With optB88-vdW, we obtain for In₅N₆Sc [Pmm2, orthorhombic] a hole mass (harmonic mean over directions) of 0.184 m_e.